Calculated properties

[HSE06 on r²SCAN geometries] amorphous In-Ga mixed oxide with a molar In-to-Ga ratio of 1:5, O atom (bonded to 1 In and 2 Ga; 3.29 Å from the defect) at an O vacancy (charge 0; the missing O was bonded to 3 Ga; nearest metals Ga at 1.5 Å, Ga at 1.6 Å, Ga at 2.1 Å, Ga at 3.3 Å and Ga at 3.4 Å) (remark: such values missed their lab check; a learned potential made the glass): ¹⁷O quadrupolar coupling constant C_Q = 5.29 MHz
[r²SCAN] amorphous Ga-Zn mixed oxide with a molar Ga-to-Zn ratio of 1:1, O atom (bonded to 2 Ga and 1 Zn at 1.83 to 2.00 Å), defect-free, quenched sample 5 (remark: such values missed their lab check; a learned potential made the glass): ¹⁷O quadrupolar coupling constant C_Q = 5.46 MHz, quadrupole asymmetry parameter η = 0.51